{"formula": "Co₇Mn₃(101) surface", "sg": "P4/mmm", "case": "7.2 Å film", "xc": "DFT-PBEsol", "remark": "not the ground state; doubtful", "net magnetic moment [μB per atom]": 1.2}
{"formula": "Y4ZnC2Bi", "sg": "P-6m2", "case": "(11-20) surface, 9.1 Å film", "xc": "DFT-r2SCAN", "density of states within about 0.2 eV of the Fermi level [states/eV per atom]": 0.258}
{"formula": "Pb₆AuNi₃", "sg": "C2/m", "xc": "DFT-HSE06", "density of states within about 0.4 eV of the Fermi level [states/eV per atom]": 0.392}
{"formula": "Al₂GeO₅(001) surface", "sg": "Cmcm", "case": "14.2 Å film", "xc": "sX-LDA", "theoretical band gap [eV]": 5.2}